* gaseous SiBrI3⁺, doublet, rearranged, cation of: bromotriiodosilane: ωB97X-D3(BJ) minimum I atomic spin population (Hirshfeld) -0.01, maximum Hirshfeld net spin (α − β) at any one iodine centre 0.50
* gaseous SiFI3⁻, doublet, anion of: fluorotriiodosilane: ωB97X-D3(BJ) minimum I atomic spin population (Hirshfeld) 0.12, maximum Hirshfeld net spin (α − β) at any one iodine centre 0.26
* gaseous CHI3⁺, doublet, rearranged, cation of: triiodomethane: ωB97X-D3(BJ) minimum I atomic spin population (Hirshfeld) 0.00, maximum Hirshfeld net spin (α − β) at any one iodine centre 0.49
* gaseous SnBrI3⁺, doublet, cation of: bromotriiodotin: ωB97X-D3(BJ) minimum I atomic spin population (Hirshfeld) -0.01, maximum Hirshfeld net spin (α − β) at any one iodine centre 0.50